{"formula": "TaNbCo5Ni", "sg": "P4/mmm, tetragonal", "xc": "r²SCAN+rVV10", "density of states within about 0.2 eV of the Fermi energy [states/eV per atom]": 0.826}
{"formula": "Cu3CS4", "sg": "I-42m, tetragonal", "case": "+1% axial strain in the [001] direction", "xc": "r²SCAN+D3(BJ)-ATM", "remark": "doubtful: the average over energy may be far from the value at the Fermi level itself, and can even change the other way", "density of states within about 0.2 eV of the Fermi energy [states/eV per atom]": 0.622}
{"formula": "ZrTaSTe3", "sg": "P3m1, trigonal", "case": "(0001)-plane biaxial strain: +1.5%", "xc": "rVV10", "density of states within about 0.2 eV of the Fermi energy [states/eV per atom]": 0.695, "E_strained − E_unstrained [meV per atom]": 3.199, "average in-plane stress (tensile positive) [GPa]": 1.321}
{"formula": "U2Ta", "sg": "P6/mmm, hexagonal", "xc": "SCAN", "density of states within about 0.2 eV of the Fermi energy [states/eV per atom]": 1.539, "average Fermi velocity [10⁵ m/s]": 2.115}
{"formula": "BaRh3Cd2", "sg": "P6/mmm, hexagonal", "xc": "AM05", "density of states within about 0.2 eV of the Fermi energy [states/eV per atom]": 1.271}
{"formula": "VCuAl", "sg": "P4/nmm, tetragonal", "xc": "HSE06", "density of states within about 0.2 eV of the Fermi energy [states/eV per atom]": 0.327}
{"formula": "AlTe", "sg": "Fm-3m, cubic", "xc": "BEEF-vdW", "density of states within about 0.2 eV of the Fermi energy [states/eV per atom]": 0.463, "average Fermi velocity [10⁵ m/s]": 9.431}
{"formula": "W2Ru5", "sg": "R-3m, rhombohedral", "case": "(0001)-plane biaxial strain: +2.4%", "xc": "PBEsol", "density of states within about 0.2 eV of the Fermi energy [states/eV per atom]": 1.136, "E_strained − E_unstrained [meV per atom]": 30.30, "average in-plane stress (tensile positive) [GPa]": 13.51}